DFT results

According to B3LYP-D4/C-PCM with 12 explicit outer waters, [Sn(HO2)2(OH)2(H2O)2](aq) (octahedral, singlet, ligand bound by 2 O, protonated at O ×2; ligand, in any protonation state: peroxide) has a mean bond length from Sn to the ligand's O of 2.098 Å, a mean bond length from Sn to hydroxide of 2.018 Å, a mean bond length from Sn to water of 2.215 Å, a number of hydrogen bonds donated to the outer waters of 5 and a number of hydrogen bonds accepted from the outer waters of 7.